Simulation summary

With DFT (r2SCAN), we obtain for chalcopyrite In₀.₅Ga₀.₅Sb a shear elastic modulus of 28 GPa and a Young's modulus of 70 GPa. Calculations on Sr5La2Pd17 (space group P3m1) with DFT (r2SCAN) yield a bulk modulus K of 104 GPa. With DFT (r2SCAN), we obtain for PbHfS₃ (space group Pnma) a bulk modulus K of 32 GPa. With r2SCAN, harmonic, we obtain for ThPt₃ (space group Pm3̄m) a r2SCAN frequency of the lowest optical mode at Γ (negative values denote imaginary frequencies) of 91 cm^-1, a highest Γ-point phonon frequency without LO-TO splitting (r2SCAN) of 139 cm^-1, a lowest wavenumber of the cell-doubling phonons calculated with r2SCAN (negative if imaginary) of 62 cm^-1, a frequency of the leading phonon instability in r²SCAN (negative, 0 if no mode is unstable) of 0 cm^-1, a maximum phonon wavenumber at the r2SCAN level of 150 cm^-1 and an avg. phonon freq. (DFT, r2SCAN) of 99 cm^-1.